DFT results

We ran r2SCAN on ScNiZn in Cmcm and found that its interband ε2 (0.5 eV) is 53, its interband ε2 (0.75 eV) is 35, its interband ε2 (1 eV) is 30, its interband ε2 (1.25 eV) is 21, its interband ε2 (1.5 eV) is 21 and its interband ε2 (2 eV) is 13. When tetragonal W4SiB in P4/mcc, #124 is calculated with r2SCAN, the interband ε2 (3 eV) is 15 and the interband ε2 (5 eV) is 14. When orthorhombic GaInBa3Si2 in Imm2, #44 is calculated with r2SCAN, the interband ε2 (3 eV) is 14 and the interband ε2 (5 eV) is 5.9. When cubic AlIrMnV in F-43m, #216 is calculated with r2SCAN, the interband ε2 (3 eV) is 33 and the interband ε2 (5 eV) is 11. We ran r2SCAN on cubic AlPdScLi in F-43m, #216 and found that its interband ε2 (3 eV) is 9.1 and its interband ε2 (5 eV) is 7.8. When orthorhombic Zn3Pd in Pmmn, #59 is calculated with r2SCAN, the interband ε2 (3 eV) is 13 and the interband ε2 (5 eV) is 6.0. We ran r2SCAN on SrMg4Sn3 in P4/mmm and found that its interband ε2 (0.5 eV) is 1.6, its interband ε2 (0.75 eV) is 1.7, its interband ε2 (1 eV) is 3.4, its interband ε2 (1.25 eV) is 6.2, its interband ε2 (1.5 eV) is 12 and its interband ε2 (2 eV) is 18. We ran r2SCAN on SrRh4Zn8 in I4/mmm and found that its interband ε2 (3 eV) is 11 and its interband ε2 (5 eV) is 5.9. We ran r2SCAN on tetragonal Al9Pd2Y in I41/amd, #141 and found that its interband ε2 (3 eV) is 16 and its interband ε2 (5 eV) is 6.2. When hexagonal RhHf6Se2 in P-62m, #189 is calculated with r2SCAN, the interband ε2 (3 eV) is 15 and the interband ε2 (5 eV) is 11. When PaVCo2H6 in R-3m is calculated with r2SCAN, the interband ε2 (0.5 eV) is 27, the interband ε2 (0.75 eV) is 17, the interband ε2 (1 eV) is 24, the interband ε2 (1.25 eV) is 16, the interband ε2 (1.5 eV) is 17 and the interband ε2 (2 eV) is 15. When tetragonal ZnFeY2 in P4/mmm, #123 is calculated with r2SCAN, the interband ε2 (0.5 eV) is 69, the interband ε2 (0.75 eV) is 43, the interband ε2 (1 eV) is 23, the interband ε2 (1.25 eV) is 17, the interband ε2 (1.5 eV) is 12 and the interband ε2 (2 eV) is 9.7. We ran r2SCAN on orthorhombic PtRhMoV in Pmmm, #47 and found that its interband ε2 (3 eV) is 27 and its interband ε2 (5 eV) is 9.1. We ran r2SCAN+rVV10 on trigonal Bi3Y2La in P-3m1, #164 and found that its interband ε2 (0.5 eV) is 2.3, its interband ε2 (0.75 eV) is 2.1, its interband ε2 (1 eV) is 12, its interband ε2 (1.25 eV) is 16, its interband ε2 (1.5 eV) is 13 and its interband ε2 (2 eV) is 12. When tetragonal Bi4AgRh3Sr2 in P-4m2, #115 is calculated with r2SCAN+rVV10, the interband ε2 (0.5 eV) is 60, the interband ε2 (0.75 eV) is 38, the interband ε2 (1 eV) is 28, the interband ε2 (1.25 eV) is 20, the interband ε2 (1.5 eV) is 14 and the interband ε2 (2 eV) is 9.2. We ran r2SCAN on tetragonal ZnAg2Ca5 in I4/mcm, #140 and found that its interband ε2 (3 eV) is 2.3 and its interband ε2 (5 eV) is 3.4. We ran r2SCAN+rVV10 on monoclinic ordered La3GeSe0.5S1.5 in C2/m, #12 and found that its interband ε2 (0.5 eV) is 7.9, its interband ε2 (0.75 eV) is 4.5, its interband ε2 (1 eV) is 5.9, its interband ε2 (1.25 eV) is 9.1, its interband ε2 (1.5 eV) is 9.0 and its interband ε2 (2 eV) is 7.1. When monoclinic Pt4Ac3Si2 in C2/m, #12 is calculated with r2SCAN, the interband ε2 (0.5 eV) is 66, the interband ε2 (0.75 eV) is 50, the interband ε2 (1 eV) is 37, the interband ε2 (1.25 eV) is 27, the interband ε2 (1.5 eV) is 22 and the interband ε2 (2 eV) is 13. When monoclinic BiIrSb in P21/c, #14 is calculated with r2SCAN, the interband ε2 (0.5 eV) is 26, the interband ε2 (0.75 eV) is 27, the interband ε2 (1 eV) is 26, the interband ε2 (1.25 eV) is 24, the interband ε2 (1.5 eV) is 26 and the interband ε2 (2 eV) is 21. When trigonal SnInPd4Sr2 in P-3m1, #164 is calculated with r2SCAN, the interband ε2 (0.5 eV) is 25, the interband ε2 (0.75 eV) is 10, the interband ε2 (1 eV) is 7.1, the interband ε2 (1.25 eV) is 7.7, the interband ε2 (1.5 eV) is 4.1 and the interband ε2 (2 eV) is 6.1. When rhombohedral Ga3ZnZr2 in R-3m, #166 is calculated with r2SCAN, the interband ε2 (3 eV) is 21 and the interband ε2 (5 eV) is 13. We ran r2SCAN on tetragonal SnGa3Zn4Ba2 in P-4m2, #115 and found that its interband ε2 (0.5 eV) is 47, its interband ε2 (0.75 eV) is 29, its interband ε2 (1 eV) is 20, its interband ε2 (1.25 eV) is 16, its interband ε2 (1.5 eV) is 18 and its interband ε2 (2 eV) is 18. We ran r2SCAN on monoclinic Cu4Mg5 in C2/m, #12 and found that its interband ε2 (0.5 eV) is 50, its interband ε2 (0.75 eV) is 23, its interband ε2 (1 eV) is 20, its interband ε2 (1.25 eV) is 20, its interband ε2 (1.5 eV) is 19 and its interband ε2 (2 eV) is 21. We ran r2SCAN on La2RuPt3Si4 in P-4m2 and found that its interband ε2 (0.5 eV) is 30, its interband ε2 (0.75 eV) is 33, its interband ε2 (1 eV) is 34, its interband ε2 (1.25 eV) is 26, its interband ε2 (1.5 eV) is 20 and its interband ε2 (2 eV) is 15.